We ran DFT-LDA on an antimony dopant on a selenium site (site 5 of 7) in monoclinic ordered MoS₀.₂₅Se₁.₇₅ (Pm) (sublattice concentration 1/14) (remark: doubtful: it includes the strain energy of another functional's geometry) and found that its substitution energy is 1.99 eV.